Calculated properties

a BaTiO3(100) [P4mm] (distorted by relaxation)/WC(10-10) [P-6m2] junction was studied in r2SCAN+rVV10 (remark: this method missed its lab check), where its electronic permittivity of the film along the normal equals 5.77.
Within r2SCAN+rVV10, a HfO2(210) [Pca21]/WC(11-20) [P-6m2] junction (remark: this method missed its lab check) is found to have an electronic permittivity of the film along the normal of 4.70.
a SrF2(111) [Fm-3m]/Ir(111) [Fm-3m] junction was studied in r2SCAN+rVV10 (remark: this method missed its lab check), where its electronic permittivity of the film along the normal equals 2.18.
Within r2SCAN+rVV10, I-42d SiO2(001) on Fm-3m Cu(100) (remark: this method missed its lab check) is found to have an electronic permittivity of the film along the normal of 2.21.
Within r2SCAN+rVV10, a LaOBr(001) [P4/nmm]/Ta(110) [Im-3m] junction (remark: this method missed its lab check) is found to have an electronic permittivity of the film along the normal of 4.27.
Pnma YScO3(001) on P-6m2 WC(10-11) was studied in r2SCAN+rVV10 (remark: this method missed its lab check), where its electronic permittivity of the film along the normal equals 4.43.
a ScAlN2(110) [Pmc21]/Pt(110) [Fm-3m] junction was studied in r2SCAN+rVV10 (remark: this method missed its lab check), where its electronic permittivity of the film along the normal equals 5.37.
a ZrO2(110) [Fm-3m] (distorted by relaxation)/Nb(110) [Im-3m] junction was studied in r2SCAN+rVV10 (remark: this method missed its lab check), where its electronic permittivity of the film along the normal equals 5.03.
a SrF2(111) [Fm-3m]/ML MoTe2 junction was studied in r2SCAN+rVV10 (remark: this method missed its lab check), where its electronic permittivity of the film along the normal equals 2.18.
Within r2SCAN+rVV10, a BeO(11-20) [P63mc]/ZrN(100) [Fm-3m] junction (remark: this method missed its lab check) is found to have an electronic permittivity of the film along the normal of 2.95.
a MgAl2O4(110) [Fd-3m]/W(110) [Im-3m] junction was studied in r2SCAN+rVV10 (remark: this method missed its lab check), where its electronic permittivity of the film along the normal equals 2.94.
a HfO2(010) [Pbca]/Ta(100) [Im-3m] junction was studied in r2SCAN+rVV10 (remark: this method missed its lab check), where its electronic permittivity of the film along the normal equals 4.88.